Simulation summary

We ran r2SCAN+rVV10 on monoclinic Co₃IrNi (Cm, No. 8) (remark: doubtful: it includes the strain energy of another functional's geometry) and found that its Ir₄Ni–Co₄Ni mixing energy (I4/m endmembers as reference) is 9.641 meV per atom.